formula, symmetry, case, method, remark, result
FeMnNi4Pt2, #25, "neutral Ni vacancy (site 4 of 4), 32-atom cell, from the pure elements", r2SCAN+rVV10, doubtful: it includes the strain energy of another functional's geometry, E_f 2.12 eV
Fe5Si (0 1 0) surface, #65, 17.7 Å film, DFT (PBEsol), -, average nearest-neighbor distance 2.384 Å; extent of the slab's atomic coordinates along the surface normal 15.71 Å; min. internuclear distance 2.370 Å
Pd4Sc5Zn, #123, -, PET-MAD-S 1.6 (machine-learned potential), -, polycrystalline shear modulus in the Voigt-Reuss-Hill approximation 37.91 GPa; Young's modulus (Voigt–Reuss–Hill average) 100.1 GPa; C11 136.9 GPa; C12 71.13 GPa; C13 72.36 GPa; C33 131.0 GPa
AsBaHMg, #129, "neutral H vacancy, 32-atom cell, from the pure elements", r2SCAN meta-GGA, -, E_f 1.21 eV